Computed values

formula, space group, functional, result
potassium tin oxide (K4SnO4), P-1, r²SCAN, "electrons per atom (filled shells, O 2p) 5.2; band centre from the valence band top (filled shells, O 2p) -0.74 eV"
nickel ruthenium zinc germanide (NiRuZnGe), Pmmm, r²SCAN, "electrons per atom (filled shells, Ni 3d) 9.0; band centre from the Fermi level (filled shells, Ni 3d) -2.17 eV; electrons per atom (filled shells, Ru 4d) 7.7; band centre from the Fermi level (filled shells, Ru 4d) -2.91 eV; electrons per atom (filled shells, Zn 3d) 10; band centre from the Fermi level (filled shells, Zn 3d) -7.75 eV"
thulium platinum silicide (TmPtSi), Pnma, r²SCAN, "electrons per atom (filled shells, Tm 5d) 2.2; band centre from the Fermi level (filled shells, Tm 5d) -3.17 eV; electrons per atom (filled shells, Pt 5d) 8.9; band centre from the Fermi level (filled shells, Pt 5d) -4.16 eV; electrons per atom (filled shells, Si 3p) 3.0; band centre from the Fermi level (filled shells, Si 3p) -3.55 eV"
Ba5Ge3, P4/ncc, r²SCAN, "electrons per atom (filled shells, Ba 5p) 6.0; band centre from the Fermi level (filled shells, Ba 5p) -14.18 eV; electrons per atom (filled shells, Ge 4s) 1.7; band centre from the Fermi level (filled shells, Ge 4s) -7.43 eV; electrons per atom (filled shells, Ge 4p) 4.1; band centre from the Fermi level (filled shells, Ge 4p) -1.25 eV"
cesium yttrium cobalt bromide (CsYCo2Br8), C2/m, r²SCAN+U+rVV10, "electrons per atom (filled shells, Cs 5p) 6.0; band centre from the valence band top (filled shells, Cs 5p) -6.79 eV; electrons per atom (filled shells, Y 4d) 1.6; electrons per atom (filled shells, Co 3d) 7.3; band centre from the valence band top (filled shells, Co 3d) -3.41 eV; electrons per atom (filled shells, Br 4p) 5.5"
Na2NpTaN4, P2/m, r²SCAN, "electrons per atom (filled shells, Np 6d) 1.7; band centre from the valence band top (filled shells, Np 6d) -4.12 eV; electrons per atom (filled shells, Np 5f) 3.8; band centre from the valence band top (filled shells, Np 5f) -1.50 eV; electrons per atom (filled shells, Ta 5d) 2.6; band centre from the valence band top (filled shells, Ta 5d) -4.23 eV"
intermetallic Co7Zn, Fm-3m, r²SCAN, "electrons per atom (filled shells, Co 3d) 7.8; band centre from the Fermi level (filled shells, Co 3d) -2.83 eV; electrons per atom (filled shells, Zn 3d) 9.9; band centre from the Fermi level (filled shells, Zn 3d) -7.77 eV"
Rb3La2SmS6, C2/m, r²SCAN+rVV10, "electrons per atom (filled shells, Rb 4p) 6.0; band centre from the valence band top (filled shells, Rb 4p) -9.81 eV; electrons per atom (filled shells, La 5d) 1.7; electrons per atom (filled shells, La 4f) 0.2; band centre from the valence band top (filled shells, La 4f) -0.59 eV; electrons per atom (filled shells, Sm 5d) 1.8"